r²SCAN+D3(BJ)+SOC predicts that a neutral missing Y atom (VY) (next to 5 Au and 2 Pt) in Au3PtY4 (Pmm2, orthorhombic) (supercell size: 32 atoms, reference: pure elements) (remark: doubtful: it includes the strain energy of another functional's geometry) has a defect formation enthalpy ΔH_f of 3.71 eV. PBEsol+DMFT gives a (11-20)-oriented I6MnSbTl surface (P312, trigonal) (film thickness 7.5 Å) a maximum dynamically screened moment of a d shell in the paramagnetic state of 4.863 Bohr magnetons and a largest instantaneous d-electron local moment of 4.877 Bohr magnetons. DFT-LDA gives AgHg2GaSeS3 (Cm) (remark: doubtful: it includes the strain energy of another functional's geometry) a mixing enthalpy with respect to I-42m AgHg2GaSe4 and I-42m AgHg2GaS4 of 2.537 meV atom⁻¹. DFT (PBEsol) gives B incorporated on the O sublattice (BO) in Ge2La2OY2 (I4/mmm, tetragonal) (on 1 of 5 sublattice sites) (remark: doubtful: the average over energy may be far from the value at the Fermi level itself, and can even change the other way) a density of electronic states g(E) within roughly 0.4 eV on either side of the Fermi level of 0.683 states/eV per atom. rVV10 predicts that a neutral Ga vacancy in Sc3ZnGa2 (P4/mmm) (24-atom cell) has a density of electronic states g(E) within roughly 0.4 eV on either side of the Fermi level of 0.726 states/eV per atom. HSE06 hybrid DFT predicts that a neutral missing P atom (VP) (site 3 of 4) in HfP4Zr3 (P3m1, trigonal) (supercell of 32 atoms) has a density of electronic states g(E) within roughly 0.4 eV on either side of the Fermi level of 0.326 states/eV per atom. HSE06 hybrid DFT predicts that Al2Co4NbTi (P-4m2, tetragonal) has a density of electronic states g(E) within roughly 0.4 eV on either side of the Fermi level of 0.574 states/eV per atom. PET-OMat-S (machine-learned potential) gives Co2GeSiV (Cmcm, orthorhombic) a bulk modulus of 168 GPa. DFT (PBEsol) gives AsGa5N2P2 (Imm2, orthorhombic) (remark: doubtful) a directional harmonic mean hole mass ⟨1/m_h*⟩⁻¹ of 0.172 m0. DFT (PBEsol) gives Si2TaZr2 (P4/mbm, tetragonal) a bulk modulus of 168 GPa. DFT (PBEsol) gives a thin (001)-oriented layer of CaSn2Te3 (film thickness ~13 Å, {110}-oriented with respect to the parent cubic axes, Se in place of the outermost Te) an E_vac − E_CBM of 4.39 eV. r2SCAN meta-GGA gives Ru incorporated on the Ir sublattice (RuIr) (11-fold site) in Ir3Mg2Ta2 (R-3m, rhombohedral) (on 1 of 12 sublattice sites) a cell parameter a of 4.437 Å, a unit-cell edge length c of 21.64 Å, a mean dopant–neighbour distance over the 11 closest atoms of 2.796 Å and a per-atom volume change ΔV/V_0 of -0.184 %. DFT (PBEsol) gives La2Pd (R-3m) a cell parameter a of 4.392 Å, a unit-cell edge length c of 15.98 Å, a ρ of 7.168 g cm⁻³, an average nearest-neighbor distance of 2.924 Å and an avg. distance from Pd to its 6 NNs of 2.924 Å. SG4 gives Sc incorporated on the Ca sublattice (ScCa) (18-fold site) in Au9Ca3Sn2 (C2/m, monoclinic) (on 1 of 6 sublattice sites) (remark: doubtful: it includes the strain energy of another functional's geometry) a substitution energy of -0.07 eV. optPBE-vdW predicts that C3HfNbTa (P3m1, trigonal) has a density of electronic states g(E) within roughly 0.4 eV on either side of the Fermi level of 0.413 states/eV per atom. DFT (PBEsol) predicts that Sb incorporated on the Se sublattice (SbSe) (site 2 of 2) in Ge6S3Se2Te (Cm, monoclinic) (on 1 of 6 sublattice sites) has a cell parameter a of 12.84 Å, a lattice parameter b of 3.894 Å, a unit-cell edge length c of 11.26 Å, a mean dopant–neighbour distance over the 6 closest atoms of 2.845 Å and a per-atom volume change ΔV/V_0 of 1.222 %. HSE06+D3(BJ) predicts that a 2D form of S2Se2TiZr (P2/m, monoclinic) (1-layer) (remark: doubtful: this k-mesh is coarse for a metal) has an IP of 6.02 eV. r2SCAN meta-GGA gives a (110)-oriented Pb3Se3SnTe surface (P4mm, tetragonal) (film thickness 12.6 Å) an IP of 4.07 eV. DFT-LDA predicts that Bi4As2Se3 (P-3m1) has a calculated HOMO-LUMO energy gap ΔE_HL of 0.173 eV. PET-OMAD-S+D3(BJ) (machine-learned potential) predicts that LiAlSe2 (I-42d) has an enthalpy of formation of -1.02 eV per atom. r2SCAN meta-GGA predicts that F4GeSi3Sr4 (Pm, monoclinic) has an average electron effective mass of 0.29 m0. HSE06 hybrid DFT predicts that a (100)-oriented FeIr2 surface (C2/m, monoclinic) (film thickness 9.3 Å) (remark: not the ground state) has a density of electronic states g(E) within roughly 0.2 eV on either side of the Fermi level of 0.548 states/eV per atom, a spin polarisation of the electronic states near the Fermi level of -18.81 % and a largest on-site spin moment of 3.523 Bohr magnetons. DFT-LDA predicts that a (001)-oriented Ni3Si4 surface (C2/m, monoclinic) (film thickness 17.9 Å) (remark: doubtful: it includes the strain energy of another functional's geometry) has a surface energy σ of 1.82 J/m². DFT (PBEsol) predicts that a neutral missing Rb atom (VRb) in AgF6Rb2Sc (Fm-3m, cubic) (supercell size: 30 atoms, reference: pure elements) (remark: doubtful) has a defect formation enthalpy ΔH_f of 4.46 eV. B3PW91 gives Ga substituting for Si (site 2 of 2) in Sn3Si3N8 (C2) (1 in 6) a calculated HOMO-LUMO energy gap ΔE_HL of 0.000 eV, a total spin moment per cell of 1 Bohr magnetons and a largest on-site spin moment of 0.148 Bohr magnetons. HISS+SOC predicts that the (010) surface of CaBi2O4 (Fdd2) (14.9 Å film) (remark: doubtful: it includes the strain energy of another functional's geometry) has a surface energy σ of 0.29 J/m². r2SCAN meta-GGA gives AsCd2CsKSb (P1, triclinic) a mean atomic volume of 33.0 A^3/atom. DFT (PBEsol) gives neutral Te on the Ti site (TeTi) in As2Te2TiZr (Imm2, orthorhombic) (supercell of 30 atoms) a density of electronic states g(E) within roughly 0.4 eV on either side of the Fermi level of 0.302 states/eV per atom. r2SCAN meta-GGA predicts that In incorporated on the Ta sublattice (InTa) in Ba2NbO6Ta (Fm-3m, cubic) (on 1 of 4 sublattice sites) has a cell parameter a of 8.229 Å, a mean dopant–neighbour distance over the 6 closest atoms of 2.134 Å and a per-atom volume change ΔV/V_0 of 1.174 %. DFT (PBEsol) predicts that Ag2AlGaS4 (C2, monoclinic) (remark: doubtful: it relaxed to a cell whose proportions differ from the given one's by over 8%) has a mean atomic volume of 20.8 A^3/atom. r2SCAN meta-GGA predicts that Si incorporated on the O sublattice (SiO) (next to 1 Mg and 2 Mo) in wolframite-type magnesium molybdate (P2/c, monoclinic) (on 1 of 16 sublattice sites) has a total spin moment per cell of 0.000 Bohr magnetons. WC predicts that a (001)-oriented S2Se2Y3 surface (C2/m, monoclinic) (film thickness 13.6 Å) (remark: doubtful: it includes the strain energy of another functional's geometry) has a surface energy σ of 0.51 J/m².